DFT results

compound & space group & system & theory & remark & result \\
\hline
NaTlHg2Sb2 & P-3m1 & - & vdW-DF2 & - & formation energy -0.04 eV per atom \\
TiCrAs & P-62m & - & LAK & - & volume 14.2 Å³ per atom \\
C$_{12}$H$_{12}$S$_{4}$ & P2$_{1}$/c, no. 14 & under an applied pressure of 1 GPa & r²SCAN+D3(BJ) & without LO-TO splitting & highest zone-center phonon 3123 cm⁻¹ \\
Al$_{2}$Ga$_{3}$In$_{2}$P$_{7}$ & R3m, no. 160 & uniaxial strain ∥ [1$\bar{1}$00]: -0.75% & DFT-PBEsol & - & hole mass (harmonic mean over directions) 0.287 m_e; energy relative to the unstrained cell 0.462 meV/atom; uniaxial stress, positive in tension -0.859 GPa \\